First-principles data

Compound, Symmetry, Functional, Field gradient Vzz (Cs) [×10²¹ V/m²], Field gradient's asymmetry (Cs), Quadrupole coupling size (Cs) [MHz], Highest NQR line (Cs) [MHz]
CsAuTe3, C2/c, r²SCAN+rVV10, -2.79, 0.82, 0.231, 0.046